First-principles data

In6P3AsSb2 (Pm) by sX-LDA => theoretical E_gap (HOMO-LUMO) 0.042 eV
ScY15Si16 (Fmm2) by r2SCAN+D3(BJ)-ATM => electronic DOS in a window of about ±0.4 eV centered on the Fermi energy 0.488 states/eV per atom
PdCs2Te2 (Immm) by r2SCAN+rVV10 => volume 37.8 A^3/atom
La5FeAg2, (010) film, about 12 Å thick (on the ordered crystal's own axes) by LDA => work function Φ 3.29 eV
(010)-oriented Rh3Ta2 surface (Fdd2), 13.1 Å film by HSE12s => theoretical band-gap energy 0.00 eV
TaSmNaKO5 (P4/nmm) by HSE06 => maximum local spin moment 5.000 μB
(110)-oriented chalcopyrite-ordered GaAs0.5Sb0.5 surface, 8.4 Å film by GLLB-SC => theoretical minimum direct band gap 1.670 eV [observed: bulk GaAs0.5Sb0.5 (alloy, F-43m): band gap = 0.81 eV]
TiYGe (I4/mmm), neutral Ti antisite on the Y site (Ti_Y), 30-atom cell, from the pure elements by r2SCAN => energy of formation 1.12 eV
CuPdBa2N (P4/mmm) by PBEsol => electronic DOS in a window of about ±0.4 eV centered on the Fermi energy 0.300 states/eV per atom
CoAlGe (P4/nmm) by r2SCAN => volume 14.6 A^3/atom
SnInSe3 (P-31m), isolated sheet, 2 layers by mBEEF => ionisation energy 6.05 eV
Zr3O (P6322), Co substituting for Zr, 1 in 18 by PBEsol => substitution energy 1.87 eV
(10-11)-oriented Co3Hf2Sc2 surface (R-3m), 11.2 Å film by OFR2 => work function Φ 3.23 eV
(100)-oriented PtCoFe2 surface (I-4m2), 7.2 Å film by BEEF-vdW => work function Φ 4.75 eV
Ru2BiLaO6 (Imm2), neutral Ru vacancy (V_Ru), 30-atom cell by r2SCAN => electronic DOS in a window of about ±0.4 eV centered on the Fermi energy 0.314 states/eV per atom, electron spin polarization in an energy window around EF -83.59 %, total spin moment ms of the cell 8 μB, maximum local spin moment 1.088 μB
Mo2VO6 (P42/mnm), (001) surface, 12.5 Å film by HSE06 (remark: doubtful: the cell's symmetry or starting geometry may have kept it from a lower structure) => maximum local spin moment 1.778 μB
Fe3B (Pnma), (010) surface, 6.5 Å film by HSE06 (remark: doubtful) => work function Φ 3.65 eV
SnAl3Cu12 (P-6m2) by LDA => electronic DOS in a window of about ±0.4 eV centered on the Fermi energy 0.286 states/eV per atom
Ga4In6As3P3Sb4 (C222) by GAM => alloy formation enthalpy from the I-4m2 parent compounds In3Ga2As3Sb2 and In3Ga2P3Sb2 0.486 meV atom⁻¹
(100)-oriented PdNb2Si2 surface (P4/mbm), 12.8 Å film by PBEsol => electronic DOS in a window of about ±0.2 eV centered on the Fermi energy 0.746 states/eV per atom
TlDy (Pm-3m) by rev-vdW-DF2+U => electronic DOS in a window of about ±0.2 eV centered on the Fermi energy 4.614 states/eV per atom, average Fermi velocity 1.018 10⁵ m/s, electron spin polarization in an energy window around EF -82.79 %, maximum local spin moment 4.662 μB
ZnGaAlS4 (I-4), Tl substituting for Zn, 1 in 5 by HSE06 => cell parameter a 5.434 Å, cell length c 10.40 Å, mean dopant-site bond length (CN = 4) 2.715 Å, relative change in volume per atom 3.544 %
V2PtS6, W at the vanadium position (W_V) in a sheet, 1 in 6 by r2SCAN => work function Φ 5.37 eV
lithium potassium sulphate (KLiSO4) (P31c), Zn at the Li position (Zn_Li), 1 in 6 by PBEsol => total spin moment ms of the cell 1 μB, maximum local spin moment 0.171 μB
(110)-oriented AuIrTi4 surface (P4/mmm), 6.4 Å film by HSE06 => work function Φ 4.00 eV
Sr2Cu6As5 (I4/mmm) by rev-vdW-DF2 (remark: doubtful: it includes the strain energy of another functional's geometry) => formation enthalpy -0.35 eV per atom
ZnC (P-3m1), neutral Zn vacancy (V_Zn), 36-atom cell by HSE06+D3(BJ) => electronic DOS in a window of about ±0.4 eV centered on the Fermi energy 0.138 states/eV per atom
Ni7Au2 (P-31m), Fe substituting for Ni (next to 6 Au and 6 Ni), 1 in 21 by PET-OMat-S (machine-learned potential) => substitution energy -0.12 eV
La4Ag3Sn (I4/mmm), (100) surface, 10.8 Å film by HSE06 => theoretical band-gap energy 0.00 eV
Ga3Cu11 (Pm), Si at the Ga position (Si_Ga) (site 1 of 2), 1 in 6 by r2SCAN => electronic DOS in a window of about ±0.4 eV centered on the Fermi energy 0.283 states/eV per atom
(110)-oriented Al3AgNi2 surface (P4/mmm), 6.1 Å film by r2SCAN+rVV10 => electronic DOS in a window of about ±0.2 eV centered on the Fermi energy 0.345 states/eV per atom
purple plague (AuAl2), Hf at the Au position (Hf_Au), 25% Hf by r2SCAN (remark: doubtful: the k-mesh, or the interpolation on it, may be too coarse) => electronic DOS in a window of about ±0.4 eV centered on the Fermi energy 0.376 states/eV per atom